formula & symmetry & case & theory & remark & result \\
\hline
YRhBi$_2$ & P4/nmm & - & DFT-LDA & - & DOS near E$_F$ (about ±0.2 eV) 0.697 states/eV per atom \\
Rb$_2$FeI$_4$ & P2$_1$ & substitutional Cl impurity at the I site (ClI) (site 1 of 4), 1 out of 16 & vdW-DF-cx & - & cell spin magnetic moment 16 μB; maximum atom-resolved spin moment 3.470 μB \\
Hf$_6$In$_2$N & Fm$\bar{3}$m & - & HSE & doubtful: it includes the strain energy of another functional's geometry & formation energy per atom -0.54 eV atom⁻¹ \\
(100) Ba$_2$HgAsBi surface & Cmc2$_1$ & 9.5 Å thick film & vdW-DF3-opt2 & - & ionisation energy 3.51 eV \\